Calculated properties

Calculations on NiPdGe (P4/nmm, #129) (+1.5% equibiaxial strain in (110)) with r2SCAN (remark: without LO-TO splitting) yield an ω_max(Γ) of 294 cm^-1.

Calculations on HfZr2C (Cmmm) with PBEsol (remark: without LO-TO splitting) yield an ω_max(Γ) of 638 cm^-1.